Computed values

B20 OsSi, spin-unpolarized
functional: r2SCAN
density: 13.46 g/cm³
cohesive energy: 6.77 eV/atom
experiment: OsSi (FeSi type, P213): density = 13.71 g/cm³

Pd$_2$Cu$_3$Hg$_2$ (010) (Cmmm)
functional: RPBE
remark: on (010), next to Hg
barrier to splitting gaseous O2 in RPBE: 1.16 eV
transition-state energy for splitting O2 in RPBE: 1.16 eV
energy of O2's fragments side by side in RPBE: 0.46 eV

MoGaAl (P3212)
functional: r2SCAN
net moment: 0.00 μB/atom

Na$_7$Fe$_9$O$_{18}$ (P$\bar{1}$)
functional: r²SCAN+U+rVV10
energy of formation: -1.70 eV/atom

BiGa$_2$S$_4$ (P4/nnc)
functional: r2SCAN
shear modulus: 20 GPa
Young's modulus: 47 GPa

Sr$_3$MgCdSb$_2$Te$_2$ (P3m1)
functional: r²SCAN+rVV10
volume: 33.4 Å³/atom

BaSrBe4N4 (I4/mcm)
functional: G0W0@r²SCAN
theoretical band gap by G0W0: 2.64 eV

Ba13Au14Sb14 (P-3), (2-1-11) surface
functional: r2SCAN
surface energy: 0.60 J/m2

AlB$_{12}$C$_6$N$_{10}$ (Pmm2)
functional: r2SCAN
volume: 9.2 Å³/atom

Zn$_{16}$Ge$_{15}$BiSb$_{31}$Se (P1)
functional: HSEsol
theoretical band gap: 0.64 eV

YFeGe$_2$ (P2$_1$/m), spin-unpolarized
functional: r2SCAN
volume: 17.7 Å³/atom

pyrochlore Y$_2$Ge$_2$O$_7$ (Fd$\bar{3}$m)
functional: r2SCAN
density: 5.93 g/cm³
energy above competing phases: -48 meV/atom
cohesive energy: 6.12 eV/atom

K4Na4Tl3InAl4F24 (P-43m)
functional: G0W0@r²SCAN
theoretical band gap by G0W0: 7.73 eV

AgCd3InTeSe4 (Cm)
functional: r²SCAN+rVV10
volume: 29.3 Å³/atom

MgZnO2 (I41/amd)
functional: r2SCAN
electronic permittivity by r2SCAN: 3.83

Cu$_2$BeTiTe$_4$ (P$\bar{4}$2m), Ta at the Ti position (TaTi)
functional: the study of a defect in HSE06 (with r²SCAN's lattice and size correction)
Ta's donor level below the conduction-band bottom, by HSE06: 0.62 eV
defect's deepest level by HSE06, from the nearer band edge: 0.62 eV

LaGeBO$_5$ stillwellite (P3$_1$)
functional: r2SCAN
bulk modulus: 143 GPa

B$_2$O$_3$ (P$\bar{6}$), spin-unpolarized
functional: r2SCAN
density: 1.70 g/cm³
cohesive energy: 6.68 eV/atom
experiment: B2O3 (amorphous): density = 1.8 g/cm³; B2O3 (phase not stated): cohesive energy = 748.81 kcal/mol (single crystal, 0 K)

Si$_3$O$_3$N$_2$ (021) (Cmc2$_1$)
functional: r2SCAN
remark: may be polar
surface energy: 2.43 J/m2

Ti$_4$HgCdZn$_2$B$_7$ (P$\bar{3}$m1)
functional: r2SCAN
density: 6.73 g/cm³
cohesive energy: 5.20 eV/atom
states at Fermi level: 0.229 per eV per atom

Sr$_6$MgFe$_2$WO$_{14}$ (P4/n)
functional: r²SCAN+U
theoretical band gap: 0.00 eV

Zn$_2$PCl (I$\bar{4}$2d)
functional: HSE06
theoretical band gap: 2.85 eV

Fe3CoGa (Cm)
functional: r2SCAN
energy of formation: -0.12 eV/atom

ZnSO4 (F-43m)
functional: r2SCAN
net moment: 0.00 μB/atom

RbPb$_2$I$_4$Br (P2$_1$/c)
functional: vdW-DF3-opt2
net moment: 0.00 μB/atom

KSr2Ca2N2ClF2 (R3m)
functional: r2SCAN
shear modulus: 33 GPa
Young's modulus: 84 GPa

Rb$_2$SrSb$_4$O$_{12}$ (R$\bar{3}$)
functional: HSE06
theoretical band gap: 4.71 eV

BaPtAu2Ga4 (P4/mmm)
functional: PBEsol
volume: 20.4 Å³/atom

Zr$_3$Sn (221) (Pm$\bar{3}$m)
functional: r2SCAN
work function: 3.72 eV

Ti$_4$Au$_4$C$_3$ (P$\bar{3}$m1)
functional: r2SCAN
volume: 13.7 Å³/atom

ZrGa$_2$Ge (010) (Cmcm), slab: large
functional: the study of adsorption in BEEF-vdW (on RPBE's structures)
spread of the adsorption energy of H over BEEF-vdW's ensemble: 0.10 eV
spread of the adsorption energy of OH over BEEF-vdW's ensemble: 0.15 eV
spread of the adsorption energy of H less that of OH over BEEF-vdW's ensemble: 0.10 eV

SrCaNi$_2$B$_2$N$_2$ (Pmma), metal: Cs, role: anode
functional: r²SCAN+rVV10
capacity for Cs down to 0.05 V: 0 mAh/g